Crystal; Symmetry; System; experiment; Method; Remark; Result
zinc-blende cadmium selenide (1 1 0) surface; F-43m, cubic; 13.1 Å film; CdSe (wurtzite, P63mc): ionisation energy = 6.62 eV ((110) face, photothreshold); r2SCAN meta-GGA; -; ionisation energy 6.0 eV
NaGa4; -; (100) film, about 8 Å thick, with Al for the outermost Ga; -; DFT (PBEsol); -; workfunction 3.9 eV
hexagonal BaVSe3; P63/mmc; -; -; PW91; doubtful: it includes the strain energy of another functional's geometry; enthalpy of formation -1.2 eV per atom
open-framework silicon (Si24); Cmcm, orthorhombic; neutral single vacancy (site 1 of 3), 60-atom cell; -; r2SCAN meta-GGA; doubtful: the moment doesn't fit the electron count, so bands are partly filled on this k-mesh; "total spin magnetic moment of the cell 1.493 μB; maximum spin magnetic moment on a single atom 0.161 μB"
YInCl2; R3m, rhombohedral; freestanding sheet, 2 layers; -; PBE+D3(BJ); doubtful; workfunction 4.6 eV
SbScSeTe2; R3m; sheet, 1 layer; -; PET-OMAD-S (machine-learned potential); doubtful: it includes the strain energy of another functional's geometry; enthalpy of formation -0.7 eV per atom
TaMoSe4; Cm, monoclinic; freestanding sheet, 3 layers; -; r2SCAN+rVV10; -; cleavage energy 0.4 J/m²
Ge2Si3; C2/m, monoclinic; Co incorporated on the Si sublattice (site 2 of 3), 16.7% Co; -; MS2; -; calculated energy of the lowest unoccupied state relative to the highest occupied state 0.000 eV
Sc4InN5; C2/m, monoclinic; -; -; PET-MAD-S 1.6 (machine-learned potential); -; lowest optical-branch frequency at the BZ center (negative for an imaginary mode) 141.0 cm^-1
indium nitride (InN); F-43m, cubic; neutral vacant In site, 32-atom cell; -; DFT (PBEsol); doubtful; maximum spin magnetic moment on a single atom 0.223 μB
Cd2ZnS3 (1 0 0) surface; I-4m2, tetragonal; 4.1 Å film; -; DFT (PBE); -; ionisation energy 5.9 eV
InAlSb2; R3m, rhombohedral; Hg incorporated on the In sublattice, 1 in 7; -; vdW-DF-C09; -; "calculated largest energy gap near the Fermi level 0.423 eV; calculated energy of the lowest unoccupied state relative to the highest occupied state 0.000 eV"